DFT results

1. gaseous TaHCl4: ωB97X-D3(BJ) dipole moment 0.38 D
2. amorphous InGaZnO4 of low density (4.75 g/cm³), O atom (bonded to 2 Ga and 1 Zn; 3.13 Å from the defect) at an O vacancy (charge 0; the missing O was bonded to 2 In and 1 Ga; nearest metals Ga at 1.9 Å, In at 1.9 Å, In at 2.4 Å, Zn at 3.3 Å and Zn at 3.4 Å): DFT (r2SCAN) (remark: such values missed their lab check; a learned potential made the glass; the structure isn't a minimum in HSE06) quadrupole coupling C_Q of ¹⁷O 5.77 MHz, field-gradient asymmetry η 0.59
3. methylated amorphous SiO$_{2}$ with 2.8 × 10¹⁴ Si-CH$_{3}$/cm² and 1.4 × 10¹⁴ OH/cm² (SiOCH model), tricarbonyl(trimethylenemethane)ruthenium adsorbed on a full inhibitor layer of butyltrihydroxysilane (bound by Si(nBu)(OH)3 → SiC4H11O3* + H*; 2.8 per nm²), less one molecule per cell,, 1.45 nm² periodic slab model: r²SCAN+rVV10 (remark: not checked against measurements; one patch of a glass that a learned potential made; the slab may have a lower form) molecular adsorption energy (negative if bound) -0.82 eV
4. a-SiCN:H with 39 at.% H (modeled as Si$_{36}$N$_{22}$C$_{28}$H$_{54}$), one Kr atom: transition-state theory on r²SCAN+rVV10 (remark: not checked against measurements; the glass is a bond-switching model; uncertain by an order of magnitude or more; a real film may be far more permeable) log10 of the permeability in mol/(m s Pa) (dilute gas, 25 °C, median over 5 cells) -30.1, log10 of the permeability in mol/(m s Pa) (dilute gas, 200 °C, median over 5 cells) -24.3, log10 of the permeability in mol/(m s Pa) (dilute gas, 400 °C, median over 5 cells) -21.3
5. rutile TiO$_{2}$ codoped with 2 Y_Ti and 1 W_Ti per 8 f.u., minimum-energy arrangement among those tried, cell and ions relaxed to zero stress, Imm2, a ≤ b along the undistorted rutile axes: DFT-PBEsol (remark: not checked against measurements) lattice constant a 4.756 Å, lattice constant b 4.756 Å, lattice constant c 3.151 Å, volume per formula unit 35.53 Å³, largest deviation of a cell angle from 90° 4.4 degrees
6. Ni(EtCp)2 adsorbed on Al/Ni-terminated NiAl(110): rev-vdW-DF2 longest C-C bond length within the adsorbate 1.53 Å, longest Ni-C bond length within the adsorbate 2.16 Å
7. W(C$_{2}$H$_{5}$)F$_{5}$* + H* → WF$_{5}$* + C$_{2}$H$_{6}$* step on the (110) surface of W: harmonic transition-state theory on optB88-vdW//rev-vdW-DF2 (remark: the same calculation in rev-vdW-DF2 missed its lab check on barriers; only an estimate, as no saddle converged; a reactant or product has no intact minimum) log10 of the backward rate constant in s⁻¹ (300 °C, per site at unit coverages) -0.2
8. one Ag atom on free-standing monolayer GaSe with one Se vacancy in the upper face: rev-vdW-DF2 on r²SCAN+rVV10 geometries (remark: the same calculation in r2SCAN+rVV10 missed its lab check) binding energy (at its deepest site, against the free atom, positive if bound) 1.90 eV, energy relative to the free atom (at the transition state for passing through) -0.31 eV, energy relative to an adatom on the pristine sheet (at its deepest site) -1.30 eV, energy relative to an adatom on the pristine sheet (at the transition state for passing through) 0.28 eV
9. amorphous Al2O3 with 7.2 OH per nm², MoO2Cl2 adsorbed on a full inhibitor layer of 1,3-diisopropylimidazol-2-ylidene (bound by IiPr → IiPr*; 0.9 per nm²), 1.11 nm² cell, gas at 10 Pa: transition-state theory on r²SCAN+rVV10 (remark: not checked against measurements; one patch of a glass that a learned potential made; the slab has a lower form; with estimated vibrations) log10 of the equilibrium fractional coverage by the intact molecule, ignoring reactions (400 °C) -0.4
10. SiH$_{3}$O⁻ + SiCl fragmentation channel in DEA to gaseous SiCl(OSiH$_{3}$): r²SCAN-D4//ωB97X-D3(BJ) (remark: not checked against measurements) thermochemical threshold energy at 0 K 2.15 eV
11. amorphous In-Ga-Zn oxide (In:Ga:Zn = 1:3:2), O atom (bonded to 1 In, 1 Ga and 1 Zn; 3.08 Å from the defect) at an O vacancy (charge 0; the missing O was bonded to 2 In, 1 Ga and 1 Zn; nearest metals In at 1.4 Å, Ga at 1.6 Å, In at 2.5 Å, Zn at 2.6 Å and Ga at 3.7 Å): LAK on r²SCAN geometries (remark: such values missed their lab check; a learned potential made the glass) quadrupole coupling C_Q of ¹⁷O 4.09 MHz
12. bare Ru(0001), reaction Ru(tmm)(CO)3 → C7H5O3Ru* + H* (by C-H scission; Ru(tmm)(CO)3 = tricarbonyl(trimethylenemethane)ruthenium) at a full inhibitor layer of HCOOH (bound by HCOOH → CHO2* + ½ H2; 7.6 per nm²), less one molecule per cell,, 1.57 nm² cell: r²SCAN+rVV10 (remark: an unconfirmed saddle; the inhibitors move aside, over an unknown barrier) Bader charge of the reacting Ru atom at the transition state 0.15 e, Bader charge of the reacting C atom at the transition state -0.38 e, Bader charge of the reacting H atom at the transition state -0.03 e
13. V_O–H complex near the a-Al$_{2}$O$_{3}$/bixbyite In$_{2}$O$_{3}$(001) interface, in the bixbyite In$_{2}$O$_{3}$ region, d = 4.7 Å from interface 1: DFT (r2SCAN) (remark: one site in one model; one charge is only metastable; the passivant doesn't stay bonded at the defect; its depth differs with its charge; the same calculation in HSE06 missed its lab check) transition level above valence band of bixbyite In2O3 (+3/+2) 1.98 eV
14. O interstitial in 3:1:2 (In:Ga:Zn) amorphous In-Ga-Zn oxide, at a site where it rests at charge 0 as a peroxide ion, with O bonded to Ga at 1.95 Å, Zn at 2.38 Å, and O bonded to Zn at 1.98 Å, In at 2.40 Å, In at 2.50 Å: HSE06 (relaxed in HSE06) (remark: a learned potential made the glass; not checked against measurements, and a related check on crystals missed; one site in one model; includes a lasting rearrangement of the glass) effective correlation energy U -0.84 eV
15. lone silver atom on a free-standing one-layer 1H-WSe$_{2}$ membrane with one vacant Se column (two Se atoms missing): RPBE on r²SCAN+rVV10 geometries (remark: not checked against measurements) barrier to pass through the sheet from where it lands 3.58 eV
16. H impurity replacing O at the 180° DW on (010) in the polar o-phase (Pca2_1) of Hf$_{0.5}$Zr$_{0.5}$O$_{2}$, cations ordered in alternating (001) layers, wall conserving the tetragonal pattern and polar-layer registry, q = +1 defect on a 3-coordinate O site, (0.25, 0.75, 0.25) in the paraelectric parent cell, one per 53 Å² of wall, switching path with O inside its cation tetrahedron throughout: r²SCAN+rVV10 (remark: not checked against measurements) barrier for the same area of wall without the defect 0.141 eV
17. gas-phase reaction AlF2 → AlF + F: PBE0-D3(BJ) (remark: not checked against measurements) bond dissociation enthalpy at 298 K 437.4 kJ/mol, reaction entropy at 298 K and 1 bar 108 J/(mol K)
18. transformation of Sn(OH)$_{2}$(CH$_{3}$)(OSn(OH)$_{2}$(CH$_{3}$)) into SnBr(OH)$_{2}$(CH$_{3}$) and Sn(OH)$_{3}$(CH$_{3}$) by reaction with HBr under aqueous conditions, solutes in molecular (undissociated) form, 1 M in pure water, implicit solvation only: ωB97M-V/C-PCM//B3LYP-D4 (remark: checked against only a few measurements) Gibbs energy of reaction at 25 °C -76.5 kJ/mol
19. gaseous Ga(vinyl)2, name: divinylgallium: CCSD(T)//ωB97X-D3(BJ) (remark: not checked against measurements) vertical ionization energy 7.19 eV, adiabatic ionization energy 6.08 eV, vertical electron affinity 0.83 eV, adiabatic electron affinity 1.34 eV, anion vertical detachment energy 1.74 eV
20. amorphous indium gallium zinc oxide with an atomic ratio of In:Ga:Zn = 2:1:1, O atom (bonded to 2 In and 2 Zn; 2.95 Å from the defect) at interstitial H (charge -1; as a hydroxyl; nearest metals Ga at 2.3 Å, Ga at 2.4 Å, Zn at 2.6 Å, Zn at 2.6 Å and Zn at 2.6 Å): DFT (r2SCAN) (remark: not checked against measurements; a learned potential made the glass; it may ionize in a larger cell; metals trap two of the electrons, and in HSE06 such forms are almost never as stable as charge +1; without the cell's charged background, about 0.2 eV higher per unit of positive charge; with the core hole its sign may differ) initial-state O 1s binding-energy shift (relative to its element's mean in the defect-free film) -0.28 eV, initial-state O 1s binding-energy shift (relative to the same atom without the defect) -0.30 eV
21. reaction TiI4* + Si* → TiI3* + SiI* on Si-terminated C54-TiSi2(111) precovered with 8.8 Si per nm², periodic surface cell of 1.36 square nanometres: harmonic transition-state theory on rev-vdW-DF2 (remark: this method missed its lab check on clean surfaces' barriers; may be too fast, as any rise to the separated fragments isn't counted) log10 of the forward rate constant in s⁻¹ (200 °C, per site at unit coverages) 8.7, log10 of the forward rate constant in s⁻¹ (300 °C, per site at unit coverages) 9.3, log10 of the forward rate constant in s⁻¹ (400 °C, per site at unit coverages) 9.8
22. polar orthorhombic (Pca21) ZrO$_{2}$ with Ca on 3.12% of the cation sites and Ta on 6.25% of the cation sites, zero pressure, one Zr$_{29}$Ta$_{2}$CaO$_{64}$ SQS: hybrid DFT (HSE06) (remark: not checked against measurements) lattice constant a 5.269 Å, lattice constant b 5.054 Å, lattice constant c 5.084 Å
23. polar orthorhombic (Pca21) HfO2 with Al on 3.12% of the cation sites, Gd on 3.12% of the cation sites and compensating vacancies on 1.56% of the O sites, stress-free, one quasi-random Hf30AlGdO63 cell: hybrid DFT (HSE06) (remark: not checked against measurements) lattice constant a 5.260 Å, lattice constant b 5.045 Å, lattice constant c 5.082 Å
24. α-MoSi2 (I4/mmm), Sn on Mo's site: DFT (r2SCAN) (remark: not checked against measurements) lowest principal value of the elastic dipole (positive if it expands the crystal) 6.1 eV, middle principal value of the elastic dipole (positive if it expands the crystal) 21.1 eV, highest principal value of the elastic dipole (positive if it expands the crystal) 21.1 eV